DFT results

TlAuS in C2/m | r²SCAN | total magnetic moment per atom 0.00 μB/atom
TaNbNi6 in P4/mmm, (116) surface, no spin | r²SCAN | surface energy 2.85 J/m²
Ti3SnO7 in P2_1/m, (100) surface | r²SCAN | surface energy 0.63 J/m²
Ge2As2S7 in Pc | HSE06 | computed Eg^dir 3.05 eV